Calculated properties

compound  system  functional  calculated band gap [eV]
Bi2Te2S  sheet, two layers, parallel, Te over S  r²SCAN+D3(BJ)  0.91
boron phosphide (BP)  ultrathin sheet, bilayer, 0° twist, B at the hollow site  HSE06 hybrid DFT  1.13